DFT results

[PBE] PPt₆Sb₂ [I4/mmm]: magnetic moment per atom = 0.0 μB per atom
[r²SCAN] CuS₂Tm [P2/m] (remark: 4f moments left out): magnetic moment per atom = 0.0 μB per atom
[r²SCAN] Fe₂LaSi₂ [I4/mmm]: magnetic moment per atom = 0.0 μB per atom
[r²SCAN] Be₂H₆Sr [I4/mmm]: magnetic moment per atom = 0.0 μB per atom
[HSE06] AlO₂Tl [I4̄2d]: magnetic moment per atom = 0.0 μB per atom
[r²SCAN] Rb3GdO3 [C2/m]: magnetic moment per atom = 0.0 μB per atom
[HSE06+D3] yttrium oxide bromide [P4/nmm]: magnetic moment per atom = 0.0 μB per atom
[r²SCAN] Er₂NiTe₂ [P4̄m2] (remark: 4f moments left out): magnetic moment per atom = 0.0 μB per atom